First-principles data

1. reaction Ru(tmm)(CO)3* → Ru(CH2C(CH)CH2)(CO)3* + H* on Ru(0001) precovered with 3.8 NH per nm², 1.59 nm² cell, tmm: trimethylenemethane: harmonic transition-state theory on rev-vdW-DF2 (remark: this method missed its lab check on clean surfaces' barriers; may be too fast, as any rise to the separated fragments isn't counted) log10 of the unblocked reaction probability per gas-surface encounter at 300 °C (no blocking by the layer) 0.0
2. N2H4* → NH2NH* + H* on ethylbenzene-precovered Mo(110) (1.7 molecules/nm²), 1.75 nm² cell, PhEt: ethylbenzene: harmonic transition-state theory on r2SCAN+rVV10//rev-vdW-DF2 (remark: the same calculation in rev-vdW-DF2 missed its lab check on clean surfaces' barriers; the search may have missed a lower arrangement of the layer; any barrier to entering the layer is left out) log10 of the unblocked reaction probability per gas-surface encounter at 300 °C (no blocking by the layer) 0.0
3. *SiH4 → *SiH3 + *H on Rh(111) predosed with chlorine to 4.0 atoms nm⁻², 1.01 nm² cell: harmonic transition-state theory on rev-vdW-DF2 (remark: this method missed its lab check on clean surfaces' barriers; any barrier to entering the layer is left out; no saddle was found on the path; further bonds break past the saddle) log10 of the unblocked reaction probability per gas-surface encounter at 300 °C (no blocking by the layer) 0.0
4. the reaction AlH2(Cp)* → AlH2* + (Cp)* on Al/Ir-terminated IrAl(110): harmonic transition-state theory on rev-vdW-DF2 (remark: this method missed its lab check on barriers; the barrier may be far too high, as the path may not begin at the reactant's lowest pose) common logarithm of the reaction probability per molecule striking the surface from the gas at 300 °C 0.0
5. H2O* → OH* + H* on O-precovered, Si-terminated tetragonal MoSi2(112) (7.3 O/nm²), 1.24 nm² cell: harmonic transition-state theory on rev-vdW-DF2 (remark: this method missed its lab check on clean surfaces' barriers; the layer has a lower arrangement that the search missed; the barrier may be too high, as the path starts above the reactants' lowest state; the surface itself rearranges; counts from the reactant's rearranged layer; the top may be too high, as its layer is in a higher form than the reactant's; may include a further rebuilding of the surface; any barrier to entering the layer is left out) log10 of the unblocked reaction probability per gas-surface encounter at 300 °C (no blocking by the layer) -3.3
6. reaction AlH3(N(CH3)3)* → AlH2(N(CH3)3)* + H* on Al/Ni-terminated NiAl(110) precovered with 8.5 CO per nm², 0.94 nm² cell: harmonic transition-state theory on RPBE//rev-vdW-DF2 (remark: the saddle has no imaginary mode on a rigid slab; the layer rearranges into a higher form than its reference, and a lower one may exist; may be too fast, as any rise to the separated fragments isn't counted) log10 of the unblocked reaction probability per gas-surface encounter at 300 °C (no blocking by the layer) -18.4
7. reaction CuCl* → Cu* + Cl* on Al-terminated θ-CuAl2(001) precovered with 6.8 CH3 per nm², 1.46 nm² cell: harmonic transition-state theory on rev-vdW-DF2 (remark: this method missed its lab check on clean surfaces' barriers; the saddle has no imaginary mode on a rigid slab; the surface itself rearranges; the layer rearranges into a higher form than its reference, and a lower one may exist) log10 of the unblocked reaction probability per gas-surface encounter at 300 °C (no blocking by the layer) 0.0
8. dissociation of adsorbed TiBr4 into adsorbed TiBr3 and adsorbed Br on the Si-terminated (021) surface of C49-TiSi2 (indexed with a < c < b): harmonic transition-state theory on RPBE//rev-vdW-DF2 (remark: DFT didn't follow the whole path) common logarithm of the reaction probability per molecule striking the surface from the gas at 300 °C -9.6